amorphous InGaZnO4 of low density (5.24 g/cm³), Zn atom (bonded to 4 O; 3.08 Å from the defect) at interstitial H (charge +1; as a hydroxyl; nearest metals Ga at 2.4 Å, Ga at 2.5 Å, Zn at 2.9 Å, Zn at 3.1 Å and Ga at 3.2 Å) / LAK on r2SCAN geometries (remark: such values missed their lab check; a learned potential made the glass) / zinc-67 quadrupolar coupling C_Q: 17.6 MHz